First-principles data

BaMg3S4 [#194] by BEEF-vdW => E_form -1.60 eV atom⁻¹
K2BaO2 [#164] by HSE => E_form -1.60 eV atom⁻¹
Zr6PtPd [#200] by TM => E_form -0.40 eV atom⁻¹
As2OSe2 [#4] by HSE06+D3(BJ) => E_form -0.43 eV atom⁻¹